amorphous In-Ga-Zn oxide (In:Ga:Zn = 1:4:1), Ga atom (bonded to 4 O; 3.95 Å from the defect) at an O vacancy (charge 0; the missing O was bonded to 1 In and 2 Ga; nearest metals Ga at 1.6 Å, Ga at 1.7 Å, In at 2.0 Å, Ga at 3.0 Å and Ga at 3.3 Å) by r²SCAN (remark: such values missed their lab check; a learned potential made the glass) => quadrupole coupling C_Q of ⁷¹Ga 17.7 MHz, field-gradient asymmetry η 0.69